Simulation summary

ωB97X-D3(BJ) predicts that the TS of the gas-phase ligand exchange PtF₆ + SiH₃N(CH₃)₂ → Pt(N(CH₃)₂)F₅ + SiH₃F (step 2 of 2 on the triplet surface) has a Pt-F bond length (bond that breaks during the reaction) of 2.36 angstrom, a Mayer bond order for the platinum–fluorine bond that undergoes cleavage in the reaction of 0.13, a Si-N bond length (bond that breaks during the reaction) of 4.10 angstrom, a Mayer bond order for the silicon–nitrogen bond that undergoes cleavage in the reaction of 0.00, a d(Pt–N) for the bond formed by the reaction of 2.44 angstrom and a Pt-N MBO (bond formed on reaction) of 0.33.